## orthorhombic SnOBr2 in Immm
r²SCAN+rVV10, averaged at 300 K results
direction-averaged hole mass: 2.047 m₀

## tetragonal Ba2CaHg2 in I4/mmm
r²SCAN, from the optical spectrum results
Drude plasma frequency: 3.43 eV